First-principles data

[HSE06 on r2SCAN geometries] amorphous In-Ga-Zn oxide (In:Ga:Zn = 1:3:2), H atom (neighbours In at 1.80 Å (which has 4 O), Zn at 2.13 Å (4 O); nearest O at 2.49 and 2.62 Å) at an O vacancy with one H 2.4 Å away (charge 0; as H on metal; the missing O was bonded to 2 In, 1 Ga and 1 Zn; the metals nearest to the vacant site are In at 2.0 Å, In at 2.1 Å, Ga at 2.2 Å, Zn at 2.5 Å and Zn at 3.6 Å) (remark: not checked against measurements; a learned potential made the glass; this form is never the stable one in HSE06): ¹H isotropic hyperfine parameter a = 23.6 MHz, ¹H hyperfine coupling tensor principal component (smallest in magnitude) = 20.4 MHz, second-strongest principal hyperfine coupling to the hydrogen-1 nucleus = 21.1 MHz, A_max(¹H) (hyperfine principal value of largest magnitude) = 29.2 MHz
[HSE06 on r2SCAN geometries] amorphous InGaZnO4 (cooled at 270 K/ps), H atom (neighbours In at 1.79 Å (which has 5 O), Zn at 1.96 Å (3 O); nearest O at 2.50 and 2.74 Å) at an O vacancy holding one H (charge 0; as H on metal; the missing O was bonded to 2 In and 1 Ga; nearest metals Ga at 1.9 Å, In at 2.3 Å, Zn at 2.7 Å, In at 2.7 Å and In at 3.6 Å) (remark: not checked against measurements; a learned potential made the glass; it may ionize in a larger cell; this form is never the stable one in HSE06): ¹H isotropic hyperfine parameter a = 43.6 MHz, ¹H hyperfine coupling tensor principal component (smallest in magnitude) = 39.4 MHz, second-strongest principal hyperfine coupling to the hydrogen-1 nucleus = 40.0 MHz, A_max(¹H) (hyperfine principal value of largest magnitude) = 51.3 MHz